First-principles data

PBEsol+D3 gives Na$_3$AgC$_2$O$_6$ [P$\bar{6}$m2] (remark: doubtful: the cell and its end members may not have kept one structure) an excess enthalpy over a mechanical mixture of P63/mmc Na$_2$CO$_3$ and P63/mmc Ag$_2$CO$_3$ of -5.958 meV atom⁻¹.